First-principles data

PBEsol on HSE06 geometries run on cubic Y2O3 in Ia-3, vanadium (V, which isn't a vacancy) on Y's site, charge -1, spin 3/2, on the Y site with 6 O at a mean 2.28 Å, about S6 symmetry, nucleus: V with 6 O at 2.27 Å, part of the defect and with the most spin finished: N↑ − N↓ in the atom's Voronoi cell = 2.659 electrons
binary-encounter-Bethe (BEB) theory on G0W0 levels//ωB97X-D3(BJ) run on gaseous MgCl(NMe2), name: chloro(dimethylamido)magnesium (remark: not checked against measurements) finished: electron-impact total ionization cross section (TICS) at 70 eV = 15.0 Å², electron-impact total ionization cross section (TICS) at 100 eV = 14.3 Å², electron-impact total ionization cross section (TICS) at 200 eV = 11.0 Å², electron-impact total ionization cross section (TICS) at 500 eV = 6.32 Å², electron-impact total ionization cross section (TICS) at 1000 eV = 3.79 Å²
transition-state theory on r²SCAN+rVV10 with PBEsol's prefactor run on single Ru adatom at an A step (with a square microfacet) of Pd(111) (remark: this method missed its lab check on barriers; the adatom is metastable, as it's lower once it enters or rearranges the surface; the slab's magnetism may be an artefact) finished: interlayer mass-transport rate per path, hopping mechanism, downward, at 25 °C = 0.70 s⁻¹, interlayer mass-transport rate per path, hopping mechanism, downward, at 100 °C = 230 s⁻¹, interlayer mass-transport rate per path, hopping mechanism, downward, at 250 °C = 170000 s⁻¹, interlayer mass-transport rate per path, hopping mechanism, downward, at 400 °C = 6.6e+06 s⁻¹
r2SCAN meta-GGA run on amorphous ternary oxide containing indium and zinc in a mole ratio of 1 to 5, 60 Zn atoms, non-defective cell, melt-quench realization 6 (remark: not checked against measurements; a learned potential made the glass) finished: width (standard deviation) of the distribution of initial-state 1s shifts over zinc atoms = 0.30 eV, lowest Zn 1s binding energy relative to the mean over Zn atoms (initial state) = -0.58 eV, ΔBE_max(Zn 1s) (initial-state approximation, referenced to the site average) = 0.89 eV
r²SCAN ΔSCF run on a-In–Ga–Zn–O with cation ratio In:Ga:Zn = 3:2:1, Ga atom (neighbours O at 1.81, 1.83, 1.84 and 1.90 Å; nearest metal Zn at 3.00 Å), non-defective cell, melt-quench realization 7 (remark: not checked against measurements; a learned potential made the glass) finished: Ga 2p BE shift vs. mean Ga BE of the defect-free film = 0.21 eV
HSE06 hybrid DFT run on alpha-Al2O3, substitutional Mo on the Al site (MoAl), charge -1, spin 1, about C3 symmetry, nucleus: Mo with 6 O at 2.10 to 2.12 Å, part of the defect and with the most spin finished: N↑ − N↓ in the atom's Voronoi cell = 1.594 electrons, Ns↑ − Ns↓ in the atom's PAW sphere = 0.005 electrons, site-projected net spin of p character (PAW sphere) = -0.002 electrons, d-orbital spin population in the atom's PAW sphere = 1.408 electrons, Nf↑ − Nf↓ in the atom's PAW sphere = 0.001 electrons
r²SCAN+rVV10//rev-vdW-DF2 run on RhF6 adsorbed on Rh(111) with an Zn precoverage of 15.9 nm⁻², slab cell with a surface area of 1.01 nm² (remark: the same calculation in rev-vdW-DF2 missed its lab check on clean surfaces; it may split as it lands; the energy of spin polarization is rev-vdW-DF2's; the slab's lower magnetic state isn't used; it binds differently on the clean surface) finished: adsorption energy difference from the bare surface (positive if weaker) = -1.47 eV
HSE06 on r²SCAN geometries run on a-In–Ga–Zn–O with cation ratio In:Ga:Zn = 1:3:6, In atom (bonded to 5 O; 2.75 Å from the defect) at an O vacancy with one H 2.4 Å away (charge -1; as H on metal; the missing O was bonded to 2 In, 1 Ga and 1 Zn; the metals nearest to the vacant site are In at 1.7 Å, Ga at 1.9 Å, Zn at 2.3 Å, In at 2.6 Å and Zn at 3.4 Å) (remark: such values missed their lab check, which had only other elements; a learned potential made the glass; it may ionize in a larger cell; metals trap two of the electrons, and in HSE06 such forms are almost never as stable as charge +1) finished: C_Q(¹¹⁵In) = 216 MHz
HSE06 ΔSCF on r²SCAN+rVV10 geometries run on hydroxylated β-Ga2O3(010), with 5.8 terminal OH and 5.8 bridging OH per nm², F atom (bonded to Ga of the surface; accepting an H bond from O) of reacted HF (split into F (on Ga) and H2O (with OH from the slab, with no bond to the surface)), coverage 0.73 per nm² (remark: not checked against measurements; other products may be lower) finished: F 1s binding energy shift relative to F bonded to H in gas-phase HF = -4.97 eV
r²SCAN+rVV10 run on otherwise clean GaP(110), reaction C2H5* + H* → C2H6(g) (recombinative desorption) at two bonded surface atoms (Ga-C2H5 and P-H), A_cell = 1.25 nm² finished: TS bond length of the new C-H bond = 1.59 Å, TS bond length of the scissile Ga-C bond = 2.14 Å, TS bond length of the scissile P-H bond = 1.72 Å, lower limit of the transition-state imaginary vibrational frequency = 1129 cm⁻¹
harmonic transition-state theory on optB88-vdW//rev-vdW-DF2 run on MoCl5* → MoCl4* + Cl* on Mo(321) already carrying 7.2 × 10¹⁴ CO/cm², slab cell with a surface area of 1.11 nm² (remark: the same calculation in rev-vdW-DF2 missed its lab check on clean surfaces' barriers; the layer rearranges into a higher form than its reference, and a lower one may exist; any barrier to entering the layer is left out; may be too fast, as any rise to the separated fragments isn't counted) finished: decadic logarithm of the reactive sticking coefficient at 300 °C in the absence of blocking by the layer = 0.0
r2SCAN meta-GGA run on hexagonal Pd2Si in No. 189, Fe2P structure, under uniaxial tensile stress along [0001] finished: small-strain Young's modulus = 70 GPa
HSE06 hybrid DFT run on bixbyite In2O3 in No. 206, F–vacancy complex (FO–VIn), 6-fold O-coordinated In site, mean distance 2.19 Å, total magnetic moment 2 μB for q = +2 and 1 μB for q = +1 (remark: the same atoms are lower as another defect) finished: ε(2+/1+) − Ev = 0.60 eV, Ec − ε(2+/1+) = 2.01 eV
r²SCAN+rVV10 run on Hf0.5Zr0.5O2 in the monoclinic P21/c phase, Al substituting on 6.25% of cation sites and Cl on 3.12% of anion sites, unstressed, disorder represented by a single Hf15Zr15Al2O62Cl2 quasirandom cell finished: effective coordination number (ECN) of O = 3.3, mean bond length of oxygen atoms = 2.115 Å, effective coordination number (ECN) of Cl = 2.8, mean bond length of chlorine atoms = 2.392 Å
r²SCAN+rVV10 run on clean Ge(100)-p(2×2) surface with asymmetric dimers, surface Ge atom (bonded to 3 Ge, and to N of the adsorbate; 0.7 Å below the adsorbate-free surface's top heavy atom; one of 2 alike) beside the adsorbed product of the step N2H4 → NHNH2* + H* (N2H4 dissociates at a bond to H), areal coverage of 0.78 per square nanometer (remark: the product may have lower forms) finished: smallest bonded Ge–Ge distance = 2.44 Å, largest bonded Ge–Ge distance = 2.46 Å, bond length between surface Ge and adsorbate N = 1.94 Å
r2SCAN meta-GGA run on amorphous ternary oxide containing indium and zinc in a mole ratio of 2 to 1, In atom (bonded to 5 O and 1 H; to 5 O without the defect; 2.12 Å from the defect) at an O vacancy holding one H (charge +1; as H on metal; the missing O was bonded to 3 In and 1 Zn; nearest metals In at 2.3 Å, In at 2.4 Å, In at 2.4 Å, Zn at 2.7 Å and In at 2.9 Å) (remark: not checked against measurements; a learned potential made the glass; the structure isn't a minimum in HSE06; includes a lasting rearrangement of the glass; without the cell's charged background, about 0.2 eV higher per unit of positive charge; with the core hole its sign may differ) finished: initial-state chemical shift of the In 1s binding energy from its mean in the defect-free film = 0.01 eV, In 1s binding energy shift in the initial-state approximation, relative to the same atom without the defect = -0.24 eV